Calculated properties

KSbKr2F6 (Fm-3m)
functional: r2SCAN
total magnetic moment per atom: 0.00 Bohr magnetons per atom

BaBeSn2S6 (P1)
functional: r2SCAN+rVV10
total magnetic moment per atom: 0.00 Bohr magnetons per atom

KAgSe (P4/nmm)
functional: PBE
total magnetic moment per atom: 0.00 Bohr magnetons per atom

Mn3Pd2F10 (Pbcn)
functional: r2SCAN+U
total magnetic moment per atom: 0.00 Bohr magnetons per atom

TlHgSbTe3 (Cmc21)
functional: r2SCAN+rVV10
total magnetic moment per atom: 0.00 Bohr magnetons per atom

DyRhBi (Pnma)
functional: r2SCAN
remark: 4f moments left out
total magnetic moment per atom: 0.00 Bohr magnetons per atom

Hg (I4/mcm)
functional: PBE
total magnetic moment per atom: 0.00 Bohr magnetons per atom

BaLaCu4O8 (Immm)
functional: r2SCAN
remark: the magnetic order is undecided
total magnetic moment per atom: 0.07 Bohr magnetons per atom

SrCaSe2 (R-3m)
functional: r2SCAN+rVV10
total magnetic moment per atom: 0.00 Bohr magnetons per atom

(N2O)(Br2) (P21)
functional: r2SCAN+rVV10
total magnetic moment per atom: 0.00 Bohr magnetons per atom

Rb2AgAuCl6 (C2/m)
functional: r2SCAN+rVV10
total magnetic moment per atom: 0.00 Bohr magnetons per atom

FePdF6 (R-3)
functional: r2SCAN
remark: the magnetic order is undecided
total magnetic moment per atom: 0.00 Bohr magnetons per atom